Computed values

star-C4 adsorbed on Si-terminated MnP-type RhSi(011) (axes b < a < c), star-C4: three bare carbon atoms around a fourth | RPBE//rev-vdW-DF2 (remark: the same calculation in rev-vdW-DF2 missed its lab check) | formation energy with CH4(g) and H2(g) as reference states 10.93 eV
anatase-type TiO2 doped with 1 Ti-site In and 1 O-site F per 8 formula units, lowest arrangement found, stress-free, space group Cmm2 | r²SCAN+rVV10 (remark: not checked against measurements) | effective coordination number (ECN) of indium 5.6 | maximum atomic displacement of In relative to its ideal position 0.03 Å | maximum atomic displacement of O relative to its ideal position 0.33 Å | maximum atomic displacement of F relative to its ideal position 0.53 Å
the gas-phase dissociative ionization e⁻ + MoCpMe(CO)3 → MoCp(CO)3⁺ + CH3 + 2 e⁻ | ωB97M-V//ωB97X-D3(BJ) (remark: not checked against measurements) | thermodynamic threshold (T = 0 K) 9.07 eV
amorphous SiO2 after drying, with 1.4 free OH/nm² and exposed, strained Si centers, Cl atom (in AlCl2; bonded to Al; accepting an H bond from O) of reacted AlCl3 (split into AlCl2 (on O) and Cl (on Si)), surface coverage 0.69 nm⁻² | PBEsol ΔSCF on r²SCAN+rVV10 geometries (remark: not checked against measurements; one small patch, and a learned potential made the glass; the surface is metastable, as it has a lower form; other products may be lower) | Cl 2p3/2 binding energy shift relative to Cl bonded to Al in gas-phase AlCl3 -1.31 eV
C2H4-loss channel in gas-phase electron ionization of GaH3(C2H4) yielding 2 electrons and GaH3⁺ as loosely associated fragments | r²SCAN-D4//ωB97X-D3(BJ) (remark: not checked against measurements) | thermodynamic threshold (T = 0 K) 10.57 eV
L12 Al3Sc, Cu_Al defect | DFT (r2SCAN) (remark: not checked against measurements) | trace of the relaxation volume tensor -3.6 Å3 | minimum dE_f/dε over defect orientations for biaxial tensile strain in the (001) plane 21 meV/% | max. slope of formation energy vs. (001) in-plane biaxial tensile strain across orientational variants of the defect 40 meV/% | dE_f/dε for uniaxial stress ∥ [100] (ε > 0 in tension, min. over orientations) 9 meV/% | highest slope of formation energy vs. tensile strain among defect orientations, uniaxial stress along [100] 24 meV/%
O2 adsorbed on Rh(111) precovered with 4.0 Cl per nm², 1.01 nm² cell | RPBE//rev-vdW-DF2 (remark: the same calculation in rev-vdW-DF2 missed its lab check on clean surfaces) | Ead (negative = bound) -0.72 eV
gas-phase dissociative electron attachment e⁻ + SiMe(OMe)2 → Si(OMe)2 + CH3⁻ | CCSD(T)//ωB97X-D3(BJ) (remark: not checked against measurements) | thermodynamic threshold (T = 0 K) 1.60 eV
OH-terminated wz-CoO(0001), 5.7 bridge-bonded OH per nm², a model for cobalt's native oxide, butanethiol adsorbed, 1.40 nm² surface unit cell, gas-phase pressure of 10 Pa | transition-state theory on r²SCAN+rVV10 (remark: not checked against measurements; includes a rearrangement of the surface) | lg θeq for molecular adsorption at 250 °C, with no reactions considered -3.1
zinc blende AlN with Y on 8.33% of the cation sites, stress-free, one quasi-random Al44Y4N48 cell | DFT (PBEsol) (remark: not checked against measurements) | energy above the wurtzite phase 62.2 meV per formula unit
Ga2O3 in the amorphous state, Ga atom (bonded to 5 O; 2.99 Å from the defect) at interstitial H (charge +1; as a hydroxyl; nearest metals Ga at 2.4 Å, Ga at 2.5 Å, Ga at 3.0 Å, Ga at 3.3 Å and Ga at 3.4 Å) | DFT (r2SCAN) (remark: such values missed their lab check; a learned potential made the glass) | ⁷¹Ga C_Q 12.6 MHz | electric-field-gradient (EFG) asymmetry η 0.52
NiSi (space group Pnma), 0.2 at.% excess Ni | r²SCAN + dilute-defect thermodynamics (remark: this method missed its lab check on diffusion in compounds) | effective diffusion activation energy along [100] at 300 °C, Si vacancy mechanism, sum of formation and migration energies 2.04 eV | effective diffusion activation energy parallel to a at 300 °C, divacancy mechanism, including formation and migration terms 3.34 eV | Q_eff (E_f + Em) for diffusion via Ni interstitials, ∥ a, 300 °C 2.51 eV | Q_eff (E_f + Em) for diffusion via Si interstitials, ∥ a, 300 °C 5.47 eV
dangling bond of Ge3≡Ge• type near the Ge(001)/SiO2 interface, 0.7 Å into the Ge from interface 1, total charge 0, reaction: Ge• + H2 → Ge-H + H | hybrid DFT (HSE06) (remark: one path at one site in one model; not checked against measurements) | IS energy referenced to the separated reactants, neutral dangling bond and gas-phase H2 0.02 eV | transition-state energy relative to the isolated neutral dangling bond and gas-phase H2 1.57 eV | energy change from the isolated neutral dangling bond and gaseous H2 to the final state 1.46 eV | reaction energy from isolated reactants to isolated products 1.43 eV
gas-phase reaction CH3CH(CH3)NCHCHNH → CH3CHNCHCHNH + CH3 | optB88-vdW//PBE0-D3(BJ) | molar reaction enthalpy at 298 K 273.6 kJ/mol
amorphous InGaZnO4, O atom (bonded to 2 In and 2 Zn; 3.70 Å from the defect) at an O vacancy (charge 0; the missing O was bonded to 1 In and 2 Zn; nearest metals Zn at 1.9 Å, In at 1.9 Å, Zn at 2.3 Å, Ga at 2.8 Å and Ga at 3.0 Å) | DFT (r2SCAN) (remark: such values missed their lab check; a learned potential made the glass) | ¹⁷O C_Q 3.24 MHz | electric-field-gradient (EFG) asymmetry η 0.21
a 4-atom W cluster on bare cubic TaN(100), distorted, lowest flat-lying form | DFT (PBEsol) (remark: a soft, vacancy-free slab, unlike the real crystal) | d_min(W-W) in the cluster 2.51 Å | shortest interatomic distance to N in the surface 2.00 Å | sum of the Bader charges of the cluster atoms 0.35 e | Hirshfeld-partitioned net spin moment on the supported cluster 0.0 μ_B | E_adh, frozen free-cluster reference (positive = bound) 13.94 eV
defective TiO2 (structure type α-PbO2) with 1 O missing and 2 Ti substituted by Bi in 8 f.u., most favorable arrangement found, no external stress | r²SCAN+rVV10 (remark: this method missed its lab check; the α-PbO2-type cell is probably only metastable; the α-PbO2-type cell is partly reconstructed; these methods wrongly put other TiO2 phases below rutile; the α-PbO2-type cell's phonons weren't tested) | relative phase energy E − E(rutile) -117.0 meV per formula unit
lone Ru adatom on the Ge-alloyed Co(0001) surface, with Ge in 25% of top-layer sites | r²SCAN+rVV10 (remark: this method missed its lab check on metal adatoms; functionals disagree on its spin; the added element's arrangement is assumed) | adatom adsorption energy, E_ads = E(slab+atom) − E(slab) − E(atom) -4.168 eV
breakdown of CCCCC already adsorbed on Al-terminated Al3Ta(110) into CCCC* and adsorbed C | rev-vdW-DF2 (remark: this method missed its lab check) | activation barrier relative to the adsorbed reactant 1.27 eV
In vacancy decorated with 2 H atoms near the amorphous Al2O3/amorphous In3GaZn2O8 interface, d_int = 2.3 Å (in a-In3GaZn2O8, from interface #1) | DFT (r2SCAN) (remark: one site in one model; not checked against measurements) | E_reaction (passivation, H2 reservoir) at EF = E_midgap of amorphous In3GaZn2O8, negative for exothermic -4.64 eV
In2O3 in the amorphous state, In atom (neighbours O at 2.11, 2.13, 2.13, 2.20 and 2.27 Å; nearest metal In at 3.19 Å; 2.39 Å from the defect) at an O vacancy (charge +2; the missing O was bonded to 4 In; nearest metals In at 2.2 Å, In at 2.4 Å, In at 2.4 Å, In at 2.7 Å and In at 4.0 Å) | r²SCAN ΔSCF (remark: not checked against measurements; a learned potential made the glass; without the cell's charged background, about 0.2 eV higher per unit of positive charge) | EB(In 3d) − ⟨EB(In 3d, defect-free film)⟩ 0.23 eV
lone Cu adatom on two epitaxial Ir monolayers strained to the in-plane lattice of the underlying Ru(0001) | transition-state theory on PBEsol with r²SCAN+rVV10's prefactor (remark: not checked against measurements; the added element's arrangement is assumed; only a scale, as the barrier is under 3 kT) | single-path hopping rate in the most favourable direction at 400 °C 1.5e+11 s⁻¹
gaseous SiH3(dmp), name: (3-dimethylaminopropyl)silane | ωB97M-V without VV10//ωB97X-D3(BJ) | μ 2.31 D
a polycrystalline fluorite NiSi2 interconnect line with a 1 nm nonconducting liner, trench twice as deep as wide, 295 K, diffuse walls, grains as long as the conductor is wide | r²SCAN + a Boltzmann-Landauer line model (remark: not checked against measurements; some of the line model's inputs missed their lab checks; the comparison may favor copper; the grain boundaries' resistance may not be converged) | resistance relative to a 2 nm-lined Cu line at a trench width of 10 nm 4.47 | resistance relative to a 2 nm-lined Cu line at a trench width of 20 nm 6.00 | resistance relative to a 2 nm-lined Cu line at a trench width of 50 nm 6.77
isolated neutral Tc–Te diatomic system, lowest state found, E(AB) − E(A) − E(B) | scalar-relativistic r²SCAN (remark: not checked against measurements; r2SCAN's free Tc atom has a configuration that isn't the lowest in CCSD(T)) | V(r = 1.8 Å) 5.985 eV | V(r = 2 Å) -0.258 eV | V(r = 2.2 Å) -2.782 eV
free-standing (112) slab of tetragonal (P42/nmc) ZrO2 with 8 cation layers, Miller indices based on a 3.6 × 3.6 × 5.2 Å unit cell, each surface carrying 3 extra O in peroxide form per 37 Å² cell | r²SCAN+rVV10 (remark: not checked against measurements) | interlayer spacing between cation layers 1 and 2 (numbered from the surface, averaged over both faces) 1.766 Å | interlayer spacing between cation layers 2 and 3 (numbered from the surface, averaged over both faces) 1.823 Å | interlayer spacing between cation layers 3 and 4 (numbered from the surface, averaged over both faces) 1.877 Å | interlayer spacing between cation layers 4 and 5 (numbered from the surface, averaged over both faces) 1.755 Å
Ge4Se3S (space group No. 2), C_Ge defect, ordered alloy, site 2i, nearest neighbors Se ×3, mean distance 2.55 Å, μ set to pure-element values | rev-vdW-DF2 with HSE06 band edges (remark: not checked against measurements) | energy of defect formation with the Fermi level at the gap centre 4.12 eV | energetically most favorable charge state, Fermi level halfway between VBM and CBM 0.00 e
a Ge vacancy near the interface of SiO2 on Si0.75Ge0.25(001) strained to Si, 2.1 Å into the Si0.75Ge0.25 from interface 1, at a site bonded to 1 Ge + 3 Si | DFT (r2SCAN) (remark: one site in one model; one charge is only metastable; not converged with the cell's size; the same calculation in HSE06 missed its lab check) | ε(+2/+1) − E_VBM, Si0.75Ge0.25 -0.45 eV
the gas-phase dissociation MoCl4(PMe3) → MoCl4 + PMe3 | B2GP-PLYP-D3(BJ)//ωB97X-D3(BJ) (remark: not checked against measurements) | energy required to break the bond at T = 0 K 1.60 eV
Co(NH3)(OH)(H2O)4⁺ (aq), octahedral coordination, spin quartet | B3LYP-D4/C-PCM with no outer waters (remark: a structure keeps a stray imaginary mode) | highest harmonic frequency 3834 cm⁻¹
a-GaZnO (Ga:Zn = 1:2), O atom (bonded to 4 Zn; 2.78 Å from the defect) at an O vacancy holding one H (charge -1; as H on metal; the missing O was bonded to 1 Ga and 3 Zn; nearest metals Zn at 1.5 Å, Zn at 1.6 Å, Zn at 1.8 Å, Zn at 2.0 Å and Zn at 3.3 Å) | DFT (r2SCAN) (remark: such values missed their lab check; a learned potential made the glass; metals trap two of the electrons, and in HSE06 such forms are almost never as stable as charge +1) | ¹⁷O C_Q 3.12 MHz | electric-field-gradient (EFG) asymmetry η 0.80
half-Heusler MgPdSb (space group F-43m), (111) top surface, current along [10-1], single crystal with fully diffuse surfaces | r²SCAN + a Boltzmann size-effect model (remark: not checked against measurements; its bulk resistivity comes from a calculation that missed its lab check) | 295 K resistivity of a square nanowire, 5 nm × 5 nm cross-section 35.3 μΩ·cm | 295 K resistivity of a square nanowire, 10 nm × 10 nm cross-section 22.4 μΩ·cm | 295 K resistivity of a square nanowire, 20 nm × 20 nm cross-section 16.0 μΩ·cm